{"formula": "ordered In0.2Al0.8P0.8As0.2", "sg": "I-4", "xc": "DFT-r2SCAN", "density [g/cm³]": 3.202, "mean distance to the nearest neighbour [Å]": 2.394, "lattice constant a [Å]": 8.838, "lattice constant c [Å]": 5.598, "mean distance from the In site to its 4 nearest neighbours [Å]": 2.549}
{"formula": "ScTi2VO6", "sg": "R3", "case": "62% unlike-species pairs, R3 ordering", "xc": "DFT-r2SCAN", "density [g/cm³]": 4.434, "mean distance to the nearest neighbour [Å]": 1.988, "lattice constant a [Å]": 5.159, "lattice constant c [Å]": 28.04}
{"formula": "ordered Cd0.75Hg0.25Se0.25S0.75", "sg": "Imm2", "xc": "DFT-HSE06", "density [g/cm³]": 5.579, "mean distance to the nearest neighbour [Å]": 2.566, "lattice constant a [Å]": 8.431, "lattice constant b [Å]": 8.442, "lattice constant c [Å]": 11.93}
{"formula": "Mn2Pd4InBi", "sg": "R-3m", "xc": "DFT-r2SCAN", "density [g/cm³]": 10.46, "mean distance to the nearest neighbour [Å]": 2.727, "lattice constant a [Å]": 4.568, "lattice constant c [Å]": 22.65, "mean distance from the Bi site to its 8 nearest neighbours [Å]": 2.856}